Computed values

* MgZn4Se8O20 in #1: r²SCAN VB1–VB2 splitting 1.07 eV
* NaScB4H16 in #63: r²SCAN VB1–VB2 splitting 0.01 eV
* C3H8INO2 in #14: r²SCAN+rVV10 VB1–VB2 splitting 0.00 eV
* C6H18Cl4N2Pd in #2: r²SCAN+rVV10 VB1–VB2 splitting 0.14 eV
* La2MoO6 in I-42m: r²SCAN VB1–VB2 splitting 0.04 eV
* thallium zinc fluoride Tl4Zn3F10 in #139: r²SCAN VB1–VB2 splitting 0.00 eV
* Nb2CaLiO6F in #119: r²SCAN VB1–VB2 splitting 0.07 eV
* UBa2Na2O2S4 in #2: r²SCAN VB1–VB2 splitting 0.05 eV
* CsNd2CuS4 in Cmcm: r²SCAN+rVV10 VB1–VB2 splitting 0.00 eV
* strontium calcium sulfide SrCa2S3 in #164: r²SCAN VB1–VB2 splitting 0.00 eV
* rhombohedral Sb2Te3: r²SCAN+rVV10 VB1–VB2 splitting 1.22 eV
* ZnCaAsBr in #166: r²SCAN+rVV10 VB1–VB2 splitting 0.00 eV
* LaRbSiSe4 in #11: r²SCAN+rVV10 VB1–VB2 splitting 0.16 eV
* Sr3Li4Ge2N6 in #12: r²SCAN VB1–VB2 splitting 0.10 eV
* Li6AtBr5 in #12: r²SCAN VB1–VB2 splitting 0.15 eV
* Sr4PbO5 in I4: r²SCAN VB1–VB2 splitting 1.29 eV
* NaAlO2 in P41212: r²SCAN VB1–VB2 splitting 0.32 eV
* C4H11NO2S in #31: r²SCAN+rVV10 VB1–VB2 splitting 0.18 eV
* LaCsGeS4 in #11: r²SCAN+rVV10 VB1–VB2 splitting 0.20 eV
* potassium samarium actinium telluride K3Sm2AcTe6 in #12: r²SCAN+rVV10 VB1–VB2 splitting 0.00 eV
* Hg3BrF in #44: r²SCAN+rVV10 VB1–VB2 splitting 1.21 eV
* RbLiThS3 in Cmcm: r²SCAN+rVV10 VB1–VB2 splitting 0.00 eV
* rubidium potassium chromium oxide RbK3Cr2O8 in #164: r²SCAN VB1–VB2 splitting 0.00 eV
* Li4HoTm3S8 in R-3m: r²SCAN VB1–VB2 splitting 0.02 eV
* cesium aluminum sulfide CsAlS3 in #9: r²SCAN+rVV10 VB1–VB2 splitting 0.12 eV
* barium strontium oxide BaSr4O5 in #12: r²SCAN VB1–VB2 splitting 0.00 eV
* MgAl3SiO9B in #62: r²SCAN VB1–VB2 splitting 0.00 eV
* copper iridium sulfide CuIrS2 in #10: r²SCAN VB1–VB2 splitting 0.48 eV
* AcHgIO6 in P312: r²SCAN VB1–VB2 splitting 0.00 eV
* radium indium oxide Ra3In2O6 in #139: r²SCAN VB1–VB2 splitting 0.00 eV
* C12H11BrO4 in #2: r²SCAN+rVV10 VB1–VB2 splitting 0.00 eV
* sodium lanthanum neodymium selenide Na3LaNd2Se6 in #12: r²SCAN+rVV10 VB1–VB2 splitting 0.00 eV